Calculated properties

| crystal | space group | theory | permittivity at 633 nm (ε1) | permittivity at 633 nm (ε2) |
|---|---|---|---|---|
| orthorhombic NbW$_2$ | Fmmm, #69 | r²SCAN | -3.8 | 24 |
| La2Sc2CSb2 | I4/mmm | r²SCAN | 7.0 | 8.0 |
| tetragonal ScMg$_2$Cu | I4/mmm, #139 | r²SCAN | -8.1 | 13 |
| monoclinic Y$_3$Ga$_8$ | C2/m, #12 | r²SCAN | 7.0 | 26 |